Computed values

Ga2AsBi in P-4m2 was studied in SCAN, where its DOS within ~0.2 eV of EF equals 0.397 states/eV per atom and its average Fermi velocity equals 10.25 10⁵ m/s. cubic MnFeAuAl intermetallic in F-43m, cubic (with the lattice vectors of MnFeNiAl) was studied in SCAN, where its DOS within ~0.2 eV of EF equals 0.312 states/eV per atom, its average Fermi velocity equals 5.443 10⁵ m/s, its spin polarization around the Fermi energy equals 64.32 % and its maximum site-projected spin moment equals 3.165 Bohr magnetons.